Calculated properties

With LAK on r²SCAN geometries, we obtain for cubic BN (F-43m) with Ge at 6.25% of the B positions and a dopant density of 5.3 × 10²¹ /cm³ (periodic array of neutral dopants, at the undoped r2SCAN lattice, no spin-orbit coupling) (remark: not checked against measurements) an EF − E_CBM of the pure host at equal electron concentration with a homogeneous compensating background charge of 1.112 eV.